1. YPd12Bi3 (P4/mmm): DFT-r2SCAN nearest neighbours (Pd–Pd) 2.86 Å, nearest neighbours (Pd–Bi) 2.87 Å, nearest neighbours (Y–Pd) 2.90 Å
2. HfAgZn (P4/nmm): DFT-r2SCAN nearest neighbours (Ag–Zn) 2.67 Å, nearest neighbours (Hf–Zn) 2.93 Å
3. Pb4Na3CsCl12 (Im-3): r²SCAN+rVV10 nearest neighbours (Na–Cl) 2.73 Å, nearest neighbours (Pb–Cl) 2.86 Å, nearest neighbours (Cs–Cl) 3.80 Å
4. TlLuGeS3 (P21/m): r²SCAN+rVV10 nearest neighbours (Ge–S) 2.34 Å, nearest neighbours (Lu–S) 2.64 Å, nearest neighbours (Tl–S) 3.10 Å
5. Zn2AuCa (Cmcm): DFT-r2SCAN nearest neighbours (Zn–Zn) 2.59 Å, nearest neighbours (Au–Zn) 2.70 Å, nearest neighbours (Ca–Au) 2.94 Å
6. RaLi2SiS4 (I-42m): DFT-r2SCAN nearest neighbours (Si–S) 2.14 Å, nearest neighbours (Li–S) 2.57 Å, nearest neighbours (Ra–S) 3.23 Å
7. PtCr4Mo (F-43m): DFT-r2SCAN nearest neighbours (Cr–Cr) 2.35 Å, nearest neighbours (Mo–Cr) 2.79 Å, nearest neighbours (Cr–Pt) 2.80 Å
8. AlMgCaBa (F-43m): DFT-r2SCAN nearest neighbours (Ba–Al) 3.50 Å, nearest neighbours (Ba–Mg) 3.50 Å, nearest neighbours (Ca–Mg) 3.50 Å
9. PdNbP (Pnma): DFT-r2SCAN nearest neighbours (Pd–P) 2.37 Å, nearest neighbours (Nb–P) 2.61 Å
10. NiMn2Cr (P4/mmm): DFT-r2SCAN nearest neighbours (Mn–Ni) 2.54 Å, nearest neighbours (Cr–Mn) 2.60 Å
11. CrTl3S3 (P2_1/m): r²SCAN+rVV10 nearest neighbours (Cr–S) 2.40 Å, nearest neighbours (Tl–S) 2.84 Å
12. Zn18Al11 (Cm): DFT-r2SCAN nearest neighbours (Zn–Zn) 2.59 Å, nearest neighbours (Zn–Al) 2.60 Å
13. Ga2Zr5Se2 (Cmce): DFT-r2SCAN nearest neighbours (Ga–Ga) 2.59 Å, nearest neighbours (Zr–Se) 2.76 Å, nearest neighbours (Zr–Ga) 2.80 Å
14. RhNi3Y2P4 (P-4m2): DFT-r2SCAN nearest neighbours (Ni–P) 2.25 Å, nearest neighbours (Rh–P) 2.37 Å, nearest neighbours (Y–P) 2.97 Å
15. Na2CeSc2Se6 (C2/m): r²SCAN+rVV10 nearest neighbours (Sc–Se) 2.72 Å, nearest neighbours (Ce–Se) 2.83 Å, nearest neighbours (Na–Se) 2.95 Å
16. CrAlIn2O6 (R3): r²SCAN+U nearest neighbours (Al–O) 1.89 Å, nearest neighbours (Cr–O) 1.98 Å, nearest neighbours (In–O) 2.10 Å